optB88-vdW predicts that the (010) surface of AgAl3 in Pmmn (8.0 Å film) (remark: doubtful: it includes the strain energy of another functional's geometry) has a specific surface energy of 1.04 J/m^2.
MS1 predicts that the (11-20) facet of ordered Rb0.5Na0.5PbAs in P3m1 (film thickness 6.4 Å) (remark: doubtful: it includes the strain energy of another functional's geometry) has a specific surface energy of 0.32 J/m^2.
r2SCAN predicts that the (110) facet of RhMo4V5 in P4/mmm (film thickness 6.4 Å) has a specific surface energy of 2.88 J/m^2.
r2SCAN gives the (001) surface of KAuS3 in C2/c (3.4 Å film) a specific surface energy of 0.13 J/m^2.
HSE06 predicts that the (100) surface of Y2Ni2Ga in Immm (6.2 Å film) (remark: doubtful: it includes the strain energy of another functional's geometry) has a specific surface energy of 1.43 J/m^2.
r2SCAN predicts that the (311) facet of W in Pm-3n (film thickness 5.1 Å) has a specific surface energy of 3.78 J/m^2. As measured, W (Im-3m) has a mean surface energy of 2.9 J/m².
r2SCAN predicts that the (10-11) facet of Rh6Nb7 in R-3m (film thickness 8.9 Å) has a specific surface energy of 2.63 J/m^2.
PET-MAD-S 1.6 (machine-learned potential) predicts that the (100) surface of MgPt5Ag2 in I4/mmm (5.9 Å film) has a specific surface energy of 1.67 J/m^2.
r2SCAN predicts that the (101) surface of Zr3PdZn2 in P4/mmm (12.5 Å film) has a specific surface energy of 1.84 J/m^2.
PBEsol predicts that the (10-11) surface of CaMg6Zn6 in P6/mmm (12.6 Å film) has a specific surface energy of 0.93 J/m^2.
vdW-DF2 gives the (100) facet of Ni2HfSi2 in P4/nmm (film thickness 5.5 Å) (remark: doubtful: it includes the strain energy of another functional's geometry) a specific surface energy of 1.43 J/m^2.
r2SCAN predicts that the (001) facet of Cu4Au5 in I4/mmm (film thickness 3.6 Å) has a specific surface energy of 1.36 J/m^2.
LDA gives the (11-20) surface of Al5As2Sb3 in R3m (4.2 Å film) (remark: doubtful: it includes the strain energy of another functional's geometry) a specific surface energy of 0.62 J/m^2.
SG4 gives the (010) facet of ZnCaAs in C2/m (film thickness 12.6 Å) (remark: doubtful: it includes the strain energy of another functional's geometry) a specific surface energy of 0.72 J/m^2.
MS1 gives the (010) facet of ordered Mg0.5Zn0.5Se0.75Te0.25 in Cm (film thickness 10.4 Å) (remark: doubtful: it includes the strain energy of another functional's geometry) a specific surface energy of 0.39 J/m^2.
PET-MAD-S 1.6 (machine-learned potential) predicts that the (110) facet of CuAg4La5 in P4/mmm (film thickness 7.8 Å) has a specific surface energy of 0.82 J/m^2.
HSE12s predicts that the (100) facet of BiY4Te3 in I4/mmm (film thickness 12.2 Å) (remark: doubtful: it includes the strain energy of another functional's geometry) has a specific surface energy of 0.38 J/m^2.
optB88-vdW gives the (100) facet of CuPtMg4 in I422 (film thickness 12.8 Å) (remark: doubtful: it includes the strain energy of another functional's geometry) a specific surface energy of 1.15 J/m^2.
HSE06 predicts that the (11-20) facet of InNi2CoSb in P-6m2 (film thickness 6.2 Å) (remark: doubtful: it includes the strain energy of another functional's geometry) has a specific surface energy of 1.25 J/m^2.
PET-MAD-S 1.6 (machine-learned potential) gives the (11-20) facet of MoAs in P-6m2 (film thickness 8.3 Å) a specific surface energy of 1.90 J/m^2.
r2SCAN predicts that the (100) facet of NbHfAlO6 in P4_2nm (film thickness 7.0 Å) has a specific surface energy of 1.35 J/m^2.
PBEsol gives the (100) facet of Rh2Ca2Sb in C2/c (film thickness 19.2 Å) a specific surface energy of 1.22 J/m^2.
PET-MAD-S 1.6 (machine-learned potential) predicts that the (010) facet of SnInAg2Ba in Imm2 (film thickness 9.6 Å) has a specific surface energy of 0.75 J/m^2.
HSE06 predicts that the (11-20) facet of Zn2HgS2Se in R3m (film thickness 7.9 Å) has a specific surface energy of 0.19 J/m^2.
HSE06 gives the (10-10) facet of PtZrSi in P6_3mc (film thickness 14.6 Å) (remark: doubtful: it includes the strain energy of another functional's geometry) a specific surface energy of 2.31 J/m^2.
HSEsol predicts that the (110) facet of Pt3Fe2Mo in P4/mmm (film thickness 3.8 Å) (remark: doubtful: it includes the strain energy of another functional's geometry) has a specific surface energy of 2.51 J/m^2.
PET-OMat-S (machine-learned potential) predicts that the (100) facet of Zr6B2CS3 in C2/m (film thickness 22.5 Å) has a specific surface energy of 1.09 J/m^2.
mBEEF gives the (001) facet of InLiSi2O6 pyroxene (film thickness 5.1 Å) (remark: doubtful: it includes the strain energy of another functional's geometry) a specific surface energy of 1.32 J/m^2.
SOGGA predicts that the (110) facet of CuAg2Mg in Fm-3m (film thickness 4.4 Å) (remark: doubtful: it includes the strain energy of another functional's geometry) has a specific surface energy of 1.16 J/m^2.
HSE06 predicts that the (010) facet of CoLaC in P2_1/c (film thickness 9.3 Å) (remark: doubtful: it includes the strain energy of another functional's geometry) has a specific surface energy of 1.20 J/m^2.
r2SCAN+D3(BJ)-ATM predicts that the (11-20) facet of Zn4Pd2Pt3 in P-3m1 (film thickness 4.3 Å) has a specific surface energy of 1.67 J/m^2.
PBEsol predicts that the (11-20) facet of AlCu5AgPt in R3m (film thickness 10.4 Å) has a specific surface energy of 1.51 J/m^2.